{"formula": "B adatom on a freestanding 2H-WS2 monolayer", "xc": "dielectric-dependent range-separated hybrid r2SCAN", "remark": "the same atoms are lower as another defect; such values missed their lab check", "E(+1/0) - E_VBM [eV]": 1.51, "E_CBM - E(+1/0) [eV]": 1.41, "vacuum-aligned ε(+1/0) [eV]": -4.92, "E(0/−1) - E_VBM [eV]": 2.47, "E_CBM - E(0/−1) [eV]": 0.46, "vacuum-aligned ε(0/-1) [eV]": -3.96}
{"formula": "rhombohedral YOF", "sg": "R-3m", "case": "Zr on Y's site", "xc": "DD-RSH-CAM", "remark": "less sure for a partly filled d or f shell; the carriers may be the host's own; a charge may not be stable; the host's gap may be too wide; this method missed its lab check", "E(0/−1) - E_VBM [eV]": 7.32, "E_CBM - E(0/−1) [eV]": 1.20}
{"formula": "monoclinic HfO2", "sg": "P21/c", "case": "Rh on Hf's site", "xc": "DD-RSH-CAM", "remark": "less sure for a partly filled d or f shell", "E(−2/−3) - E_VBM [eV]": 5.28, "E_CBM - E(−2/−3) [eV]": 1.51}
{"formula": "Sb adsorbed on free-standing monolayer 1T-SnSe2", "xc": "DFT-HSE06", "remark": "a shallow level, mostly set by the cell's size; depends on the cell's size; such values missed their lab check", "E(+1/0) - E_VBM [eV]": 1.15, "E_CBM - E(+1/0) [eV]": 0.37, "vacuum-aligned ε(+1/0) [eV]": -5.43}
{"formula": "C", "sg": "#227", "case": "Ru_C, most stable configuration of each charge state", "xc": "DD-r2SCAN", "E(+1/0) - E_VBM [eV]": 0.21, "rate of change with pressure of ET − EV for the (+1/0) level [meV/GPa]": -1, "pressure dependence of the (+1/0) level depth below EC, d(EC − ET)/dP [meV/GPa]": 7}
{"formula": "GaP", "case": "H_i, most stable configuration of each charge state", "xc": "DFT-r2SCAN", "remark": "not checked against measurements", "E(+1/−1) - E_VBM [eV]": 1.02, "rate of change with pressure of ET − EV for the (+1/-1) level [meV/GPa]": -29, "pressure dependence of the (+1/-1) level depth below EC, d(EC − ET)/dP [meV/GPa]": 10}
{"formula": "Se-substitutional Si in freestanding ML 2H-WSe2", "xc": "rev-vdW-DF2", "remark": "such values missed their lab check", "E(0/−1) - E_VBM [eV]": 0.88, "E_CBM - E(0/−1) [eV]": 0.72, "vacuum-aligned ε(0/-1) [eV]": -4.43, "E(−1/−2) - E_VBM [eV]": 2.04, "E_CBM - E(−1/−2) [eV]": -0.44, "vacuum-aligned ε(-1/-2) [eV]": -3.28}
{"formula": "4H-SiC", "sg": "P63mc", "case": "Sc on Si's site, on the quasi-cubic site of Si, net spin 1 μB at charge 0 and 0 μB at charge -1", "xc": "HISS", "remark": "this method missed its lab check", "E(0/−1) - E_VBM [eV]": 0.70, "E_CBM - E(0/−1) [eV]": 2.98, "observed": "SiC (6H, P63mc): defect level above the valence band = 0.55 eV (for Sc, acceptor, thermal ionisation energy, one of two values, Hall or admittance spectroscopy), defect level above the valence band = 0.24 eV (for Sc, acceptor, thermal ionisation)"}
{"formula": "rutile GeO2", "sg": "P42/mnm", "case": "vacancy of Ge next to a vacancy of O, in its lowest form at each charge", "xc": "DFT-HSE06", "remark": "not checked against measurements", "E(−1/−2) - E_VBM [eV]": 1.56, "rate of change with pressure of ET − EV for the (-1/-2) level [meV/GPa]": 7, "pressure dependence of the (-1/-2) level depth below EC, d(EC − ET)/dP [meV/GPa]": 46}
{"formula": "bixbyite In2O3", "sg": "Ia-3", "case": "vacancy of In, on the In site with 6 O neighbours at a mean 2.19 Å, net spin 2 μB at charge +1 and 1 μB at charge 0", "xc": "DFT-HSE06", "remark": "the same atoms are lower as another defect", "E(+1/0) - E_VBM [eV]": 0.83, "E_CBM - E(+1/0) [eV]": 1.77}
{"formula": "tetragonal rutile SnO2", "case": "Ru_i", "xc": "DD-RSH-CAM", "remark": "a lower state may be missing; less sure for a partly filled d or f shell; an unsure finite-size correction; the carriers may be the host's own; a charge may not be stable; the host's gap may be too wide; this method missed its lab check", "E(+6/+4) - E_VBM [eV]": 0.52, "E_CBM - E(+6/+4) [eV]": 3.62}
{"formula": "ScAl7N8", "sg": "#8", "case": "Cl_i, ordered alloy", "xc": "DD-RSH-CAM", "remark": "a lower state may be missing; not converged with the cell's size; the guest may have taken a host atom's site; this method missed its lab check", "E(+3/+2) - E_VBM [eV]": 1.41, "E_CBM - E(+3/+2) [eV]": 4.61, "E(+2/0) - E_VBM [eV]": 2.83, "E_CBM - E(+2/0) [eV]": 3.18}
{"formula": "t-ZrO2", "case": "Pb_Zr", "xc": "G0W0@r2SCAN + r2SCAN relaxation energies", "remark": "spin-orbit coupling matters here, and is left out; the host's gap may be too narrow; the carriers probably lie mostly on the host's atoms; not converged with the cell's size; not checked against measurements", "E(0/−2) - E_VBM [eV]": 2.99}
{"formula": "Ta on Zr's site beside an adatom of H in free-standing monolayer 1T-ZrS2", "xc": "r2SCAN+rVV10+SOC", "remark": "such values missed their lab check", "E(+2/+1) - E_VBM [eV]": 0.84, "E_CBM - E(+2/+1) [eV]": 0.65, "vacuum-aligned ε(+2/+1) [eV]": -5.92, "E(+1/0) - E_VBM [eV]": 1.13, "E_CBM - E(+1/0) [eV]": 0.37, "vacuum-aligned ε(+1/0) [eV]": -5.63}
{"formula": "β-Si3N4", "case": "Ge_Si–V_N complex, N sublattice position coordinated by 3 Si atoms, mean separation 1.74 Å, total spin magnetization 1 μB (charge state -2), 0 μB (charge state -3), metastable state of the -3 defect", "xc": "HISS", "remark": "this method missed its lab check", "E(−2/−3) - E_VBM [eV]": 5.48, "E_CBM - E(−2/−3) [eV]": 1.14}
{"formula": "Mo-substitutional Ti in freestanding ML 2H-MoTe2", "xc": "dielectric-dependent range-separated hybrid r2SCAN", "remark": "such values missed their lab check", "E(+1/0) - E_VBM [eV]": 0.23, "E_CBM - E(+1/0) [eV]": 1.67, "vacuum-aligned ε(+1/0) [eV]": -5.17, "E(0/−1) - E_VBM [eV]": 0.84, "E_CBM - E(0/−1) [eV]": 1.06, "vacuum-aligned ε(0/-1) [eV]": -4.55}